Simulation summary

We ran HSE06+D3 on tin scandium telluride (SnSc6Te10) (R-3m) (+3% (0001) biaxial strain, out-of-plane dimension fixed) and found that its mean nearest-neighbour distance is 2.932 Å, its minimum distance from Sn to its nearest neighbors is 3.140 Å and its longest center-to-vertex distance in the Sn coordination polyhedron is 3.140 Å.

We ran MACE-MPA-0 (machine-learned potential) on Sn3Hg3Se5Te (P3m1) and found that its ΔE_f is -0.3 eV/atom.

When Sr2BiAsO2Te3 (Cm) is calculated with DFT (PBEsol), the average volume per atom is 26 Å3/atom.

When Cd4SeTeS2 (Amm2) (-0.8% biaxial strain parallel to (100)) is calculated with HSE06@PBE, the computed band gap E_g is 1.1 eV.